Simulation summary

amorphous SiO2 with 4.1 OH per nm², reaction O-H* + HfCl4 → O-HfCl3* + HCl at a full inhibitor layer of CF3COOH (bound by CF3COOH + OH* → C2O2F3* + H2O; 3.4 per nm²), less one molecule per cell,, 1.45 nm² cell by rev-vdW-DF2//r2SCAN+rVV10 (remark: not checked against measurements; one patch of a glass that a learned potential made; the slab has a lower form) -> ΔE‡ relative to the separated reactants -0.13 eV, transition-state energy relative to the adsorbed state 0.49 eV, increase in TS energy caused by the inhibitor, relative to the uninhibited surface, each at its best site 0.33 eV, E(adsorbed products) − E(separated reactants) -0.24 eV, ΔE_rxn (separated reactants → separated products) -0.25 eV
amorphous Al2O3 surface with an OH density of 7.2 nm⁻², reaction Mo(CO)6 → Mo(CO)5* + CO at a full inhibitor layer of pivalic acid (bound by tBuCOOH + OH* → C5H9O2* + H2O; 3.6 per nm²), supercell area of 1.11 nm² by rev-vdW-DF2//r2SCAN+rVV10 (remark: not checked against measurements; from a constrained structure, not a true saddle; one patch of a glass that a learned potential made; the slab has a lower form) -> ΔE‡ relative to the separated reactants 5.82 eV, transition-state energy relative to the adsorbed state 6.13 eV
amorphous HfO2 surface with an OH density of 6.7 nm⁻², reaction Hf(NMe2)4 → HfC8H24N4(H)* (in which the surface's O-H bond parts, with what it took from the surface in brackets; Hf(NMe2)4 = tetrakis(dimethylamido)hafnium) at a full inhibitor layer of butylamine (bound by BuNH2 + OH* → C4H10N* + H2O; 4.2 per nm²), supercell area of 1.19 nm² by HSE06-D3(BJ)//r2SCAN+rVV10 (remark: not checked against measurements; an unconfirmed saddle; one patch of a glass that a learned potential made) -> ΔE‡ relative to the separated reactants 0.27 eV, transition-state energy relative to the adsorbed state 1.05 eV, increase in TS energy caused by the inhibitor, relative to the uninhibited surface, each at its best site 2.74 eV
bare W(110), reaction Ru(tmm)(CO)3 → Ru(tmm)(CO)2* + CO* (Ru(tmm)(CO)3 = tricarbonyl(trimethylenemethane)ruthenium) at a full inhibitor layer of butylphosphonic acid (bound by BuPO3H2 → PC4H10O3* + ½ H2; 5.4 per nm²), 1.48 nm² cell by optB88-vdW//r2SCAN+rVV10 (remark: not checked against measurements; from a constrained structure, not a true saddle; the inhibitors move aside, over an unknown barrier) -> ΔE‡ relative to the separated reactants 8.22 eV, transition-state energy relative to the adsorbed state 8.81 eV, increase in TS energy caused by the inhibitor, relative to the uninhibited surface, each at its best site 12.77 eV
a-Si3N4 surface bearing 4.3 NH2 groups and 4.3 NH groups per nm², reaction [C5HF6O2]* + HfCl4 → Cl* + [C5HF6O2]HfCl3 at a full inhibitor layer of hexafluoroacetylacetone (enol) (bound by Hhfac + NH2* → C5HO2F6* + NH3; 1.7 per nm²), supercell area of 1.16 nm² by HSE06-D3(BJ)//r2SCAN+rVV10 (remark: not checked against measurements; its edge-sharing tetrahedra may be unusually reactive; one patch of a glass that a learned potential made; the slab has a lower form) -> ΔE‡ relative to the separated reactants 1.06 eV, transition-state energy relative to the adsorbed state 1.89 eV, E(adsorbed products) − E(separated reactants) -0.91 eV, ΔE_rxn (separated reactants → separated products) -0.19 eV
clean Ru(0001) surface, reaction Ti(NMe2)4 → Ti(NMe2)3* + NMe2* (Ti(NMe2)4 = tetrakis(dimethylamido)titanium) at a full inhibitor layer of bis(dimethylamino)dimethylsilane (bound by SiMe2(NMe2)2 → SiC6H17N2* + ½ H2; 1.9 per nm²), supercell area of 1.57 nm² by rev-vdW-DF2//r2SCAN+rVV10 (remark: not checked against measurements; a structure isn't fully relaxed; from a constrained structure, not a true saddle; the inhibitors move aside, over an unknown barrier) -> ΔE‡ relative to the separated reactants 2.28 eV, transition-state energy relative to the adsorbed state 2.82 eV, increase in TS energy caused by the inhibitor, relative to the uninhibited surface, each at its best site 4.58 eV
clean Mo(110) surface, reaction MoO2Cl2 → MoO2Cl* + Cl* at a full inhibitor layer of hexafluoroacetylacetone (enol) (bound by Hhfac → C5HO2F6* + ½ H2; 2.6 per nm²), supercell area of 1.54 nm² by rev-vdW-DF2//r2SCAN+rVV10 (remark: not checked against measurements; the top may be a constrained point on the way into the layer) -> ΔE‡ relative to the separated reactants 1.91 eV
clean TiN(100), reaction Ru(tmm)(CO)3 → Ru(tmm)(CO)2* + CO* (Ru(tmm)(CO)3 = tricarbonyl(trimethylenemethane)ruthenium) at a full inhibitor layer of butanethiol (bound by BuSH → C4H9S* + ½ H2; 5.6 per nm²), less one molecule per cell,, supercell area of 1.78 nm² by optB88-vdW//r2SCAN+rVV10 (remark: not checked against measurements; a structure isn't fully relaxed; from a constrained structure, not a true saddle; the inhibitors move aside, over an unknown barrier; the reference layer relaxed to a lower form; the true top may be higher) -> ΔE‡ relative to the separated reactants 2.14 eV, transition-state energy relative to the adsorbed state 2.75 eV, increase in TS energy caused by the inhibitor, relative to the uninhibited surface, each at its best site 2.72 eV